[HSE06] Ca4BiSb3O14 (space group C2/m): ρ_calc = 5.527 g/cc, average nearest-neighbour interatomic distance = 2.048 Å, lattice parameter along the a axis = 10.55 Å, lattice constant b = 10.33 Å, unit-cell edge length c = 7.396 Å, lattice parameter β (conventional cell) = 134.4 deg
[PBEsol+DMFT] hexagonal Co-Cu-Sn compound CoCuSn₂(112̄0) surface (space group P6̄m2), 6.0 Å film: largest lasting magnetic moment of any d shell in the paramagnetic regime = 0.614 μB, maximum short-time (τ = 0) d-shell moment = 1.488 μB, quasiparticle mass enhancement factor m*/mb = 1.561
[r2SCAN] tetragonal vanadium ruthenium silicide VRu₃Si₂(110) surface (space group P4/mmm), 6.2 Å film: near-Fermi-level density of states (DOS, window half-width ≈ 0.2 eV) = 0.463 states/eV per atom, largest local spin magnetic moment μ_spin = 0.000 μB
[HSE06] rhombohedral cesium hafnium telluride CsHfTe₂ (space group R3m): average volume per atom = 34.0 A^3/atom
[LDA] monoclinic ordered Cd₀.₅Hg₀.₅S₀.₂₅Se₀.₇₅ (space group Pm), S-site Te (Te_S), 1 in 4: ΔE_sub = 0.52 eV
[SevenNet-l3i5 (machine-learned potential)] YBiO3 (space group R-3): average volume per atom = 15.9 A^3/atom
[PBEsol] VRhAs, (100) film, about 12 Å thick, with P for the outermost As: near-Fermi-level density of states (DOS, window half-width ≈ 0.2 eV) = 0.690 states/eV per atom, spin polarization near EF = 14.87 %, largest local spin magnetic moment μ_spin = 0.899 μB
[r²SCAN+SOC] cubic W-Al compound WAl₁₂ (space group Im3̄), W-site Ge (Ge_W), 1 in 4: ΔE_sub = 2.59 eV
[r²SCAN+D3(BJ)] La6PtZn5 (space group C2/m), neutral Zn vacancy (next to 8 La, 2 Pt and 4 Zn), 36-atom cell, from the pure elements: E_form = 0.96 eV
[r²SCAN+D3(BJ)] tetragonal Ta-Mo compound Ta₄Mo (space group I4/m): near-Fermi-level density of states (DOS, window half-width ≈ 0.2 eV) = 0.972 states/eV per atom
[DD-PBE0] trigonal SbTeCl (space group P3m1), neutral Cl vacancy (V_Cl), 27-atom cell: cell spin magnetic moment = 1 μB, largest local spin magnetic moment μ_spin = 0.119 μB
[PBEsol+DMFT] TaFe (space group Pm-3m), (110) surface, 10.7 Å film: largest lasting magnetic moment of any d shell in the paramagnetic regime = 0.684 μB, maximum short-time (τ = 0) d-shell moment = 1.822 μB, quasiparticle mass enhancement factor m*/mb = 1.750
[HISS+SOC] hexagonal ordered GaTe₀.₅S₀.₅ (space group P6₃mc), freestanding sheet, 4 layers (remark: doubtful): ionization energy = 3.62 eV
[HSE06] tetragonal ordered Zr₀.₅Ti₀.₅O₂(100) surface (space group P4̄2₁m), 4.7 Å film: electron affinity = 3.58 eV
[r2SCAN] orthorhombic AgNaN₂O₄(100) surface (space group Fdd2), 3.8 Å film: electron affinity = 3.36 eV
[HISS] InAl4AsSb4 (space group R3m), (11-20) surface, 6.5 Å film: electron affinity = 4.69 eV
[rVV10] monoclinic ordered InTe₀.₂₅Se₀.₅S₀.₂₅ (space group Pm), In-site Ge (Ge_In) (site 4 of 8), 1 in 16: ΔE_sub = 1.23 eV
[PBEsol] Nb8FeCo7Si8 (space group Fmm2), close pair: energy of the pair relative to the two isolated defects = 0.033 eV
[r²SCAN+D3(BJ)] monoclinic Sr-Mg-Pt-Sn compound Sr₂MgPt₂Sn₃ (space group Cm), Sn-site Cd (Cd_Sn) (site 3 of 3), 1 in 12: near-Fermi-level density of states (DOS, window half-width ≈ 0.4 eV) = 0.385 states/eV per atom
[r2SCAN] Sc4Ru3Co (space group I4/mmm): lattice parameter along the a axis = 4.489 Å, unit-cell edge length c = 12.68 Å, ρ_calc = 7.047 g/cc, average nearest-neighbour interatomic distance = 2.742 Å, minimum nearest-neighbour distance = 2.741 Å
[PBEsol] hexagonal CuY₃SiS₇ (space group P6₃), S-site Se (Se_S) (site 1 of 3), 1 in 28: ΔE_sub = 0.54 eV
[r2SCAN] trigonal ordered YPt₂In₀.₅Al₀.₅(101̄0) surface (space group P3̄m1), 11.5 Å film: calculated band gap = 0.00 eV
[PBEsol] rhombohedral sodium strontium tin iodide Na₂SrSnI₆ (space group R3), Na-site Hg (Hg_Na) (site 2 of 2), 1 in 6 (remark: doubtful: the moment doesn't fit the electron count, so bands are partly filled on this k-mesh): cell spin magnetic moment = 0.777 μB, largest local spin magnetic moment μ_spin = 0.283 μB
[r2SCAN] monoclinic Ta₅C₂N₃ (space group Cm), Ta-site Zr (Zr_Ta) (site 5 of 5), 1 in 15: ΔE_sub = 0.32 eV
[PBEsol] CuGaCl2I2 (space group P1), neutral Cu vacancy, 36-atom cell, from the pure elements: E_form = 0.55 eV
[PBEsol] monoclinic HfTlSe₂Cl(001) surface (space group P2₁/m), 8.5 Å film: γ_surf = 0.08 J m⁻²
[LDA] monoclinic ordered Ga₀.₅Al₀.₅P₀.₅Sb₀.₅ (space group Pm), neutral P vacancy (V_P) (site 2 of 3), 24-atom cell, from the pure elements (remark: doubtful: it includes the strain energy of another functional's geometry): E_form = 3.46 eV
[HSE06] orthorhombic ordered In₀.₈₇₅Al₀.₁₂₅P₀.₁₂₅As₀.₈₇₅ (space group Pmm2), neutral As vacancy (V_As) (site 2 of 7), 32-atom cell (remark: doubtful): cell spin magnetic moment = 0.000 μB, largest local spin magnetic moment μ_spin = 0.001 μB
[HSE03] orthorhombic cesium rhodium nickel sulfide Cs₂Rh₂NiS₄(110) surface (space group Fmmm), 7.6 Å film: magnetic moment per atom = 0.07 μB/atom
[PET-OMat-S (machine-learned potential)] B10N8AsP (space group C222): average volume per atom = 7.0 A^3/atom
[r2SCAN] LaY4Se5 (space group R-3m), neutral Se interstitial, 30-atom cell: near-Fermi-level density of states (DOS, window half-width ≈ 0.4 eV) = 0.438 states/eV per atom
[MS0] Mo2IrCo (space group P4/mmm), (110) surface, 7.6 Å film: work function = 4.59 eV